Simulation summary

When an O atom (neighbours Ga at 1.90 Å (which has 5 O), Zn at 2.03 Å (5 O), In at 2.11 Å (3 O), Ga at 2.30 Å (5 O); 4.08 Å from the defect) at an O vacancy holding one H (charge 0; as H on metal; the missing O was bonded to 2 In, 1 Ga and 1 Zn; nearest metals Zn at 1.6 Å, In at 2.1 Å, In at 2.7 Å, Ga at 3.2 Å and Zn at 3.5 Å) in low-density amorphous InGaZnO4 (5.53 g/cm³) is calculated with r2SCAN meta-GGA (remark: not checked against measurements; a learned potential made the glass; this form is never the stable one in HSE06), the ¹⁷O Fermi contact term is -26.5 MHz, the ¹⁷O hyperfine principal value (smallest in magnitude) is -15.0 MHz, the intermediate-magnitude principal component of the oxygen-17 hyperfine interaction is -15.2 MHz and the principal ¹⁷O hyperfine coupling constant of largest magnitude is -49.3 MHz.